Simulation summary

Crystal, Space group, Theory, C44 [GPa], Poisson's ratio (Voigt–Reuss–Hill average), "Speed of sound (longitudinal, polycrystalline) [km s⁻¹]", "Speed of sound (shear waves, polycrystal) [km s⁻¹]", Θ_D (elastic) [K]
tetragonal Sr₂Rh₂GeSi, P4mm, PET-OMat-S (machine-learned potential), 34.24, 0.221, 4.402, 2.635, 297.1
tetragonal HgCu₈ intermetallic, I4/mmm, GFN1-xTB (tight binding), 11.30, 0.383, 2.578, 1.122, 153.3